Simulation summary

1. IrPTe in Pca2_1, point defect Se_P, 1 out of 8: BLYP (remark: doubtful: it includes the strain energy of another functional's geometry) substitutional energy 1.41 eV
2. Nb6RuAu in Pm-3, point defect Ag_Ru, 1 out of 4: MACE-MPA-0 (machine-learned potential) substitutional energy 1.64 eV
3. K2MnGeF6 in R-3, point defect Al_Ge, 1 out of 4: PBEsol substitutional energy -2.56 eV
4. disilicon carbide in I-4m2, point defect Ga_Si (next to 4 C), 1 out of 20: TM (remark: doubtful: it includes the strain energy of another functional's geometry) substitutional energy 0.17 eV
5. La2PtGe3 in Pmm2, point defect K_La (next to 8 Ge and 4 Pt), 1 out of 8: PBEsol substitutional energy 2.61 eV
6. Pd2In3 in P-3m1, point defect Re_Pd, 1 out of 12: PET-OMat-S (machine-learned potential) substitutional energy 2.77 eV
7. Au4In5Sn3 in Cm, point defect Ga_In (site 3 of 5), 1 out of 15: PBEsol substitutional energy 0.11 eV
8. SrCu2Si2 in I4/mmm, point defect Li_Cu, 1 out of 10: PBEsol substitutional energy 0.14 eV
9. HfPd2Cu in Pmmn, point defect Zr_Hf, 1 out of 8: HSE06 substitutional energy 0.04 eV
10. AsS2 in P2_1, point defect Ga_S (site 3 of 8), 1 out of 16: r2SCAN (remark: doubtful: it includes the strain energy of another functional's geometry) substitutional energy 0.58 eV
11. HgZnSeTe in P-4m2, Ga substituting for Zn (next to 4 Se), 1 in 8: PBEsol substitutional energy 0.71 eV
12. Hf2PtS6 in P-3m1, point defect P_S (site 3 of 3), 1 out of 24: r2SCAN+rVV10 substitutional energy 2.96 eV
13. GaSe in P-6m2, Rh substituting for Ga (site 1 of 2), 1 in 16: r2SCAN+D3(BJ) (remark: doubtful) substitutional energy 2.11 eV
14. RuRhGa2 in P4/mmm, point defect Ag_Rh, 1 out of 8: PET-MAD-S 1.6 (machine-learned potential) substitutional energy 1.50 eV
15. BaVO3Cl in Pnma, point defect S_Cl, 1 out of 8: PBEsol substitutional energy 3.31 eV
16. bcc wolfram, point defect Sn_W, 1 out of 54: SevenNet-0 (machine-learned potential) substitutional energy 1.02 eV